Simulation summary

crystal	space group	method	result
CdZn3S4	P3m1	PET-OMat-S (machine-learned potential)	volume 22 Å³ per atom
CdHgZnTe3	No. 44	PET-OMat-S (machine-learned potential)	bulk modulus 36 GPa